First-principles data

[r2SCAN with HSE06 band edges] beta-Ga2O3 (C2/m), interstitial Cl, in the growth that favours it most: formation energy with Fermi level in mid gap = 5.20 eV
[r2SCAN] Ba(BF4)3(11-20) (P63/m, #176), terminated by F over 2 F, a half-occupied layer of B, F, 2 F, BF2 and BF (remark: The work function lies outside the usual range, so it may be wrong): work function = 10.04 eV